Computed values

Task: estimate the HSE06 result for the hydrogen–nitrogen complex (H$_{i}$–N$_{O}$) in cubic magnesium monoxide (Fm-3m) (charge -1, spin 1/2, about Cs symmetry, nucleus: O with 1 H at 1.92 Å and 6 Mg at 2.04 to 2.25 Å, 1.92 Å from the atom with the most spin) (remark: this charge is never the stable one).
Answer: principal ¹⁷O hyperfine value (smallest in size) -69.7 MHz, principal ¹⁷O hyperfine value (middle in size) -69.7 MHz, principal ¹⁷O hyperfine value (largest in size) -127 MHz and core-polarization part of the isotropic ¹⁷O hyperfine coupling 15.0 MHz

Q: What does HSE06 give for titanium incorporated on the hafnium sublattice (TiHf) in o-hafnium(IV) oxide (Pca2$_1$) (charge +1, spin 1/2, about C1 symmetry, nucleus: O with 3 Hf at 2.05 to 2.16 Å, 2.73 Å from the atom with the most spin) (remark: a lower, rearranged state exists; the electron may be partly the host's own)?
A: The principal ¹⁷O hyperfine value (smallest in size) is 0.49 MHz, the principal ¹⁷O hyperfine value (middle in size) is 0.71 MHz, the principal ¹⁷O hyperfine value (largest in size) is -17.7 MHz and the core-polarization part of the isotropic ¹⁷O hyperfine coupling is 5.04 MHz.

Task: estimate the HSE06 result for Ta on Zr's site next to Y on Zr's site in monoclinic ZrO2 (P21/c) (charge -1, spin 1/2, about C1 symmetry, nucleus: O with 1 Ta at 2.03 Å and 2 Zr at 2.09 to 2.15 Å, 2.03 Å from the atom with the most spin).
Answer: principal ¹⁷O hyperfine value (smallest in size) -1.32 MHz, principal ¹⁷O hyperfine value (middle in size) 6.00 MHz, principal ¹⁷O hyperfine value (largest in size) 8.06 MHz and core-polarization part of the isotropic ¹⁷O hyperfine coupling 0.19 MHz

Task: estimate the HSE06 result for the vacancy–sulfur complex (VGa–SO) in beta-gallium sesquioxide (charge 0, spin 1/2, on the Ga site with 4 O at a mean 1.84 Å and the O site with 3 Ga at a mean 1.87 Å, about C1 symmetry, nucleus: O with 3 Ga at 1.92 to 1.98 Å, 2.4 Å from the atom with the most spin) (remark: a lower, rearranged state exists).
Answer: principal ¹⁷O hyperfine value (smallest in size) -81.6 MHz, principal ¹⁷O hyperfine value (middle in size) -81.7 MHz, principal ¹⁷O hyperfine value (largest in size) -184 MHz and core-polarization part of the isotropic ¹⁷O hyperfine coupling 28.2 MHz

Q: What does HSE06 give for the zinc–nitrogen complex (ZnSn–NO) in rutile tin(IV) oxide (P4$_2$/mnm) (charge -2, spin 1/2, about C2v symmetry, nucleus: O with 2 Sn at 1.98 to 2.00 Å and 1 Zn at 2.14 Å, 2.95 Å from the atom with the most spin, mean of 4 alike)?
A: The principal ¹⁷O hyperfine value (smallest in size) is 0.39 MHz, the principal ¹⁷O hyperfine value (middle in size) is 0.45 MHz, the principal ¹⁷O hyperfine value (largest in size) is -3.48 MHz and the core-polarization part of the isotropic ¹⁷O hyperfine coupling is 0.79 MHz.

Q: What does HSE06 give for the hydrogen–hydrogen complex (H$_{i}$–H$_{i}$) in theta-aluminum(III) oxide (C2/m) (charge +1, spin 1/2, about C1 symmetry, nucleus: O with 3 Al at 1.77 to 1.87 Å, 2.19 Å from the atom with the most spin) (remark: this charge is never the stable one)?
A: The principal ¹⁷O hyperfine value (smallest in size) is -32.6 MHz, the principal ¹⁷O hyperfine value (middle in size) is -32.7 MHz, the principal ¹⁷O hyperfine value (largest in size) is -56.3 MHz and the core-polarization part of the isotropic ¹⁷O hyperfine coupling is 5.64 MHz.